First-principles data

rhombohedral MgTe2Zn in R3m, no. 160 | MACE-MPA-0+D3(BJ) (machine-learned potential) | atomic volume 30.9 Å3/atom